crystal; symmetry; case; theory; remark; result; experiment
ordered MgBr₀.₅Cl₁.₅; No. 12; -; PBE+D3(BJ); -; "highest Γ-point phonon frequency of the simulation cell 345.5 cm-1; E − E(Cm ordering) 0.005 meV atom⁻¹"; -
Co₃NiSi₈; No. 12; +3% (100) biaxial strain, out-of-plane dimension fixed; DFT (PBEsol); -; "electronic DOS in a window of about ±0.4 eV centered on the Fermi energy 0.300 states/eV per atom; ΔE vs. the undeformed cell 29.64 meV atom⁻¹; mean biaxial stress (tension positive) 11.68 GPa"; -
SnGeTe2; -; sheet, +1% biaxial strain in its plane; DFT (PBEsol); doubtful; E_vac − E_CBM 3.30 eV; -
TiMoN₂; No. 164; -; DFT (PBE); -; avg. Fermi velocity vF 3.620 10⁵ m/s; -
wurtzite AlN; P63mc; +1.5% biaxial strain in the (0001) plane, other dimensions held; GW (G0W0 from PBEsol); -; computed smallest direct gap 5.430 eV; unstrained AlN (P63mc): band gap = 6.28 eV
BiSbSe3; Cm; -; HSE06 hybrid DFT; doubtful: the step to a band edge, which was taken from another method's bands, may not hold here; computed smallest direct gap 0.531 eV; -
LuScAl₂O₆; No. 121; -; DFT (PBE); -; computed bandgap 3.14 eV; -
ScInN2; R-3m; -0.5% biaxial strain in the (0001) plane; PET-OMAD-S+D3(BJ) (machine-learned potential); -; mean atomic volume 11.5 Å^3/atom; -
SnGeN2; R3m; -; DFT-LDA; doubtful: it relaxed to a cell whose proportions differ from the given one's by over 8%; directionally averaged hole effective mass (harmonic mean) 0.907 m0; -
TaGeC₂; No. 186; -; DFT (PBEsol); -; mean atomic volume 13.3 Å^3/atom; -
TaMoSe4; -; sheet, -1.5% uniaxial strain in its plane, at right angles to a shortest lattice vector; DFT (PBE); -; "unit cell dimension a 3.417 angstrom; unit-cell edge length b 5.819 angstrom; nearest-neighbor distance averaged over all atoms 2.564 angstrom; thickness between the outermost atoms 3.359 angstrom; distance from selenium to the closest atom in its first coordination shell 2.556 angstrom; longest Se bond length in the first coordination shell 2.587 angstrom"; -
Ag₃Zn; No. 221; -; DFT-LDA; -; "electronic DOS in a window of about ±0.2 eV centered on the Fermi energy 0.266 states/eV per atom; avg. Fermi velocity vF 12.24 10⁵ m/s"; -
MnTiO3; R3c; -0.75% biaxial strain in the (0001) plane; DFT (PBEsol); -; net spin moment 0.00 Bohr magnetons per atom; -
VS2; P-3m1; -; DFT-LDA; -; lowest ω_opt(Γ) (< 0 if imaginary) 267.7 cm-1; -
CaGeMoO₆; No. 149; -; PET-MAD-S 1.6 (machine-learned potential); -; "second-order elastic constant C44 42.13 GPa; polycrystalline Poisson's ratio ν (Hill average) 0.312; isotropic aggregate VP 6.303 km s⁻¹; polycrystalline shear wave velocity 3.297 km s⁻¹; elastic-constant Debye temperature TD 475.9 K"; -
Ti2NbRu4Al; R-3m; +1.6% biaxial strain in the (11-20) plane; PET-OMat-S (machine-learned potential); -; "ΔE vs. the undeformed cell 8.515 meV atom⁻¹; mean biaxial stress (tension positive) 5.564 GPa"; -